compound, space group, system, theory, remark, result
monoclinic La5P4Sb, No. 12, -, r2SCAN+SOC, -, density of states within about 0.2 eV of the Fermi level 0.073 states/eV per atom
(1 0 0)-oriented tetragonal Ir2PdSi2 surface, No. 127, 7.0 Å thick, HSE06 hybrid DFT, -, density of states within about 0.2 eV of the Fermi level 0.354 states/eV per atom
tetragonal NdCo2As2, No. 139, -, HSE06 hybrid DFT, -, density of states within about 0.2 eV of the Fermi level 0.277 states/eV per atom; spin polarisation near the Fermi level -17.04 %; largest spin moment on one atom 2.830 μB
Ti4CoGe3, I4/mcm, "(101) surface, 4.4 Å film", r2SCAN meta-GGA, -, density of states within about 0.2 eV of the Fermi level 0.839 states/eV per atom
(1 0 0)-oriented tetragonal ScTiP surface, No. 129, 13.0 Å thick, DFT (PBEsol), -, density of states within about 0.2 eV of the Fermi level 1.096 states/eV per atom
hexagonal KCoCl3, No. 194, -, DFT (PBEsol), -, density of states within about 0.2 eV of the Fermi level 0.902 states/eV per atom; spin polarisation near the Fermi level -88.88 %; elastic constant C11 35.63 GPa; elastic constant C12 15.10 GPa; elastic constant C13 9.09 GPa; elastic constant C33 56.08 GPa
(1 1 0)-oriented tetragonal Sc5Ir4Pd surface, No. 123, 6.7 Å thick, HSE06 hybrid DFT, -, density of states within about 0.2 eV of the Fermi level 0.381 states/eV per atom
Ti2GaC MAX phase, P63/mmc, -, MGGAC, -, density of states within about 0.2 eV of the Fermi level 0.338 states/eV per atom
(11-20)-oriented trigonal Zr3VIn2C2 surface, No. 156, 4.9 Å thick, r2SCAN+D3(BJ)-ATM, -, density of states within about 0.2 eV of the Fermi level 0.690 states/eV per atom
monoclinic AuAgSn2, No. 11, -, HSE06 hybrid DFT, -, density of states within about 0.2 eV of the Fermi level 0.368 states/eV per atom
(10-10)-oriented hexagonal ScPd2Ga surface, No. 194, 7.4 Å thick, DFT (PBEsol), -, density of states within about 0.2 eV of the Fermi level 0.659 states/eV per atom
triclinic VTeSe4, No. 2, "2D slab, N = 2 layers", rVV10, -, density of states within about 0.2 eV of the Fermi level 0.308 states/eV per atom
(10-10)-oriented hexagonal Ti2NiAl3 surface, No. 194, 4.4 Å thick, HSE06 hybrid DFT, -, density of states within about 0.2 eV of the Fermi level 0.382 states/eV per atom; spin polarisation near the Fermi level -5.68 %; largest spin moment on one atom 1.005 μB
BaMgAu2Ga, I-4m2, "(100) surface, 6.6 Å film", BEEF-vdW, doubtful, density of states within about 0.2 eV of the Fermi level 0.480 states/eV per atom
(1 1 0)-oriented monoclinic Mg8Pt2Ni surface, No. 12, 8.5 Å thick, WC, -, density of states within about 0.2 eV of the Fermi level 0.418 states/eV per atom
(1 0 0)-oriented tetragonal CrRh3 surface, No. 139, 3.7 Å thick, TASK, doubtful, density of states within about 0.2 eV of the Fermi level 0.906 states/eV per atom; spin polarisation near the Fermi level 64.63 %; largest spin moment on one atom 3.308 μB
Mg2YIn3, Cmmm, -, HSE06 hybrid DFT, -, density of states within about 0.2 eV of the Fermi level 0.360 states/eV per atom
HgSnBi2, Fm-3m, -, HSE06 hybrid DFT, doubtful, density of states within about 0.2 eV of the Fermi level 0.587 states/eV per atom; mean Fermi velocity 9.210 10⁵ m/s
tetragonal Hf2Ge, No. 140, -, DFT (PBEsol), -, density of states within about 0.2 eV of the Fermi level 0.406 states/eV per atom
(1 1 0)-oriented tetragonal ScBiSe surface, No. 129, 10.8 Å thick, DFT (PBEsol), -, density of states within about 0.2 eV of the Fermi level 0.446 states/eV per atom
DyTlSe2, R-3m, -, TASK, -, density of states within about 0.2 eV of the Fermi level 1.165 states/eV per atom; mean Fermi velocity 0.583 10⁵ m/s; spin polarisation near the Fermi level -98.32 %; largest spin moment on one atom 4.736 μB
(1 0 0)-oriented tetragonal W8Ru surface, No. 139, 9.4 Å thick, r2SCAN+SOC, -, density of states within about 0.2 eV of the Fermi level 0.900 states/eV per atom
Ca4Mg, I4/m, "(101) surface, 11.1 Å film", PBEsol+D3(BJ), -, density of states within about 0.2 eV of the Fermi level 1.244 states/eV per atom
trigonal TaFeTe2, No. 156, "2D slab, N = 3 layers", optB86b-vdW, -, density of states within about 0.2 eV of the Fermi level 0.536 states/eV per atom; spin polarisation near the Fermi level -48.63 %; largest spin moment on one atom 0.872 μB
orthorhombic Ga2AlN2As, No. 44, -, HSE06 hybrid DFT, -, density of states within about 0.2 eV of the Fermi level 0.039 states/eV per atom
(1 0 0)-oriented monoclinic Fe2Pd3Ni surface, No. 12, 7.9 Å thick, HSE06 hybrid DFT, -, density of states within about 0.2 eV of the Fermi level 0.247 states/eV per atom; spin polarisation near the Fermi level -21.02 %; largest spin moment on one atom 3.527 μB
HfTi3C2N2, R3m, "(11-20) surface, 7.7 Å film", DFT (PBEsol), -, density of states within about 0.2 eV of the Fermi level 0.349 states/eV per atom
TiNb3Ga2, -, "(010) thin film, with a thickness of about 13 Å, orientation given in the ordered crystal's own axes", BEEF-vdW, -, density of states within about 0.2 eV of the Fermi level 1.000 states/eV per atom
Ta5Mo2, -, "(0001) thin film, approx. thickness: 13 Å, orientation: {111} (parent cubic basis), substitution: W for outermost Ta", HSE06 hybrid DFT, -, density of states within about 0.2 eV of the Fermi level 0.676 states/eV per atom
Rh3Co4, R-3m, "(11-20) surface, 6.5 Å film", DFT (PBEsol), -, density of states within about 0.2 eV of the Fermi level 1.421 states/eV per atom; largest spin moment on one atom 1.984 μB
(1 1 0)-oriented cubic CaLaCuGa surface, No. 216, 7.7 Å thick, r2SCAN meta-GGA, -, density of states within about 0.2 eV of the Fermi level 0.671 states/eV per atom
(0 1 0)-oriented orthorhombic MnRh6Al5 surface, No. 65, 12.6 Å thick, HSE06 hybrid DFT, -, density of states within about 0.2 eV of the Fermi level 0.218 states/eV per atom; spin polarisation near the Fermi level -1.51 %; largest spin moment on one atom 4.196 μB